Simulation summary

According to DFT (r2SCAN), C substituting for S in 2H-tungsten disulphide [P63/mmc] (2H polytype, at the measured lattice, charge -1, C3v symmetry) has an average distance between the defect C atom and 3 neighboring W atoms of 2.047 Å and a net spin magnetic moment of 1 μ_B.